DFT results

| crystal | symmetry | theory | volume per atom [Å3/atom] |
|---|---|---|---|
| Ga2CuNi | I-4m2, no. 119 | PBEsol | 12.5 |